Calculated properties

Crystal & Space group & Theory & Remark & Top optical phonon [cm⁻¹] \\
\hline
Ba5V5O14 & #12 & r2SCAN+U & has imaginary modes; without LO-TO splitting & 859 \\
Zn2MnO3 & Cc & r2SCAN+U & without LO-TO splitting & 536 \\